Calculated properties

| compound | symmetry | theory | remark | bulk modulus [GPa] |
|---|---|---|---|---|
| Ba2La2O2SeS2 | C2/m | HSE | - | 38 |
| ordered AlP0.5As0.25Sb0.25 | P-42m | r²SCAN | - | 76 |
| Ti4IrAu | P4/mmm | HSE | - | 173 |
| Cs3KAuCl3 | P4/mmm | BEEF-vdW | - | 11 |
| NiAg7 | Fm-3m | EAM (force field) | - | 113 |
| HfTaV2C4 | Cmmm | SevenNet-l3i5 (machine-learned potential) | - | 277 |
| ordered Cs0.5Rb0.5CaSb | P4mm | MACE-MPA-0 (machine-learned potential) | - | 19 |
| NaScBi2O6 | R3 | GGA-PBEsol | - | 103 |
| Cu2ZnZrSe4 | I-42m | MACE-MPA-0 (machine-learned potential) | - | 56 |
| Mo2Ru3Al2Rh | Amm2 | GGA-PBEsol | - | 251 |
| Fr2CuAgO4 | Amm2 | GGA-PBEsol | - | 31 |
| P2S3 | Pnma | PET-OMat-S+D3(BJ) (machine-learned potential) | - | 23 |
| ordered V2Si0.25Ge0.75 | P422 | GGA-PBEsol | - | 188 |
| LiNbIrIn | F-43m | PET-OMat-S (machine-learned potential) | - | 154 |
| LiRhS2 | P-3m1 | DFT-LDA | - | 81 |
| BaMg4Ge3 | P4/mmm | PET-OMAD-S (machine-learned potential) | - | 46 |
| ScRh3 | P63/mmc | GGA-PBEsol | - | 208 |
| Cs3KAuI2Cl | Pm | SevenNet-l3i5 (machine-learned potential) | - | 9 |
| ordered Mg0.25Cd0.75S0.25Te0.75 | P3m1 | GGA-PBEsol | - | 42 |
| B2 VRu | Pm-3m | GGA-PBEsol | - | 276 |
| PbSnSSe | Cm | GGA-PBEsol | - | 35 |
| ordered GaP0.25As0.5Sb0.25 | Pmm2 | GFN1-xTB (tight binding) | - | 59 |
| ordered InI0.5Br0.5 | P-1 | r2SCAN+D3(BJ) | doubtful: it relaxed to a cell whose proportions differ from the given one's by over 8% | 14 |
| MoGeC2 | P3m1 | GGA-PBEsol | - | 206 |